DFT results

At the r2SCAN meta-GGA level, Zr at the (11-21)[1-100] symmetric tilt grain boundary in hcp Ru (one solute atom per 0.84 nm²) (remark: not checked against measurements; the host has moments that may be an artifact) shows a free-surface segregation energy from a substitutional site in bulk Ru (negative if bound) (solute at its most stable site on either fracture surface) of -1.94 eV.